Q: What does LDA give for magnesium germanium nitride (P3m1)?
A: The mean atomic volume is 11.7 Å3/atom.

Q: What does PBEsol give for Au2CuSn3 (P-3m1) (uniaxial strain ∥ [0001]: -0.75%)?
A: The lattice parameter a is 4.277 Å, the c is 15.92 Å, the ρ_calc is 10.71 g/cc, the average nearest-neighbour interatomic distance is 2.693 Å, the distance from gold to the closest atom in its first coordination shell is 2.572 Å and the longest center-to-vertex distance in the Au coordination polyhedron is 2.842 Å.

Q: What does LDA give for La3ScO6 (P3m1) (at the lattice parameters of La3GdO6)?
A: The theoretical bandgap energy is 3.27 eV.

Q: What does GFN1-xTB (tight binding) give for luzonite-type Ga0.75In0.25N?
A: The mean atomic volume is 13.8 Å3/atom.

Q: What does PBEsol give for MgSO (R3m) (+1.6% (0001) biaxial strain)?
A: The lattice parameter a is 3.613 Å, the c is 11.81 Å, the ρ_calc is 2.701 g/cc, the average nearest-neighbour interatomic distance is 1.893 Å, the distance from oxygen to the closest atom in its first coordination shell is 1.718 Å and the longest center-to-vertex distance in the O coordination polyhedron is 1.718 Å.

Task: estimate the PBE result for thallium tantalum selenide (I-43m).
Answer: low-frequency dielectric constant 21.3

Task: estimate the r2SCAN+rVV10 result for Bi4GeTe7 (P-3m1).
Answer: mean atomic volume 33.6 Å3/atom

Task: estimate the r2SCAN result for ordered Sn0.5Si1.5GeC (Pmm2) (+0.8% (001) biaxial strain).
Answer: lattice parameter a 3.420 Å, unit-cell edge length b 3.682 Å, c 10.53 Å, ρ_calc 4.663 g/cc, average nearest-neighbour interatomic distance 2.129 Å and distance from silicon to the closest atom in its first coordination shell 1.961 Å